ScTiAs$_{2}$ [C2/m, No. 12] was studied in r2SCAN, where its mean atomic volume equals 19.0 Å3/atom.